Calculated properties

Ge₂MnZr (P4/nmm) | r2SCAN | formation enthalpy -0.5 eV atom⁻¹
Cs2KMoBr3Cl3 (Fmm2) | LDA (remark: doubtful: it includes the strain energy of another functional's geometry) | formation enthalpy -1.6 eV atom⁻¹
In4SeS (C2/m) | r2SCAN | formation enthalpy -0.4 eV atom⁻¹
Co₄Hf₅Pd (P4/mmm) | r2SCAN | formation enthalpy -0.5 eV atom⁻¹
Co₄Fe (R-3m) | BEEF-vdW (remark: doubtful: it includes the strain energy of another functional's geometry) | formation enthalpy 0.0 eV atom⁻¹
Te₄Ti₂Zr (C2/m) | GAM (remark: doubtful: it includes the strain energy of another functional's geometry) | formation enthalpy -0.3 eV atom⁻¹
Al₈Co₂IrNi₄Ru (Fmm2) | PET-OMat-S (machine-learned potential) | formation enthalpy -0.7 eV atom⁻¹
FeSc₅ (C2/m) | MACE-MPA-0 (machine-learned potential) | formation enthalpy 0.0 eV atom⁻¹